With PBEsol ΔSCF on r2SCAN+rVV10 geometries, we obtain for an N atom (in a molecule with no bond to the surface; bonded to C and W; one of 2 alike) of intact adsorbed W(NtBu)2(NMe2)2 on α-cristobalite SiO₂(101) slab terminated by 2.4 Me3SiO and 2.4 OH groups per nm² of surface (at a coverage of 0.61/nm²) (remark: its lab check passed, but had no case like this; one of several forms of this termination) a N 1s binding energy (referenced to the vacuum level of the adsorbate-free surface, calibrated to one measured line) of 401.48 eV.